DFT results

Zn6SSe2Te3 (Amm2, orthorhombic) by GGA-PBEsol → calculated bandgap energy 0.89 eV
La2Fe2O3S2 (I4/mmm), -2.4% uniaxial strain along [110] by GGA-PBEsol → calculated bandgap energy 0.00 eV
TlH2N (P2_1/m, monoclinic), +1.5% (001) biaxial strain, out-of-plane dimension fixed by HSE (remark: doubtful: a control may not isolate what it is meant to, or may not be quite as described) → calculated bandgap energy 1.44 eV
Cd6S2SeTe3 (C2/m, monoclinic) by HSE → calculated bandgap energy 0.00 eV
C3H3N7O3 (P-1), +1.6% biaxial strain in the (100) plane, other dimensions held by CAM-B3LYP → calculated bandgap energy 7.52 eV
RbLiCoSe2 (I-4m2, tetragonal), same cell size and shape as RbLiCdSe2 by HSE (remark: doubtful) → calculated bandgap energy 2.05 eV
AgPd2Zn (Fm-3m), started as I4/mmm by GGA-PBEsol → calculated bandgap energy 0.00 eV
Sn2GeTeSe3 (P1, triclinic), P1-ordered, unlike-pair fraction 42% by HSE → calculated bandgap energy 0.00 eV